Within PET-OMat-S (machine-learned potential), a substitutional Ta impurity at the Zn site (Ta(Zn)) in ilmenite-type ZnSiO₃ (1-in-8 replacement) is found to have a substitution energy of 2.49 eV.
In substituting for Sn (site 1 of 2) in Ni8AgCu4Sn3 in Pmmm (1 in 6) was studied in DFT (PBEsol), where its substitution energy equals 0.36 eV.
A substitutional Al impurity at the Si site (Al(Si)) in tetragonal AuAg₂SiSe₄ in I4̄2m, tetragonal (1-in-4 replacement) was studied in DFT (PBEsol), where its substitution energy equals -0.53 eV.
A substitutional Pb impurity at the Mo site (Pb(Mo)) (6-fold site) in monoclinic ordered W₀.₅Mo₄.₅Ge₃ in C2, monoclinic (1-in-18 replacement) was studied in DFT (PBEsol), where its substitution energy equals 4.31 eV.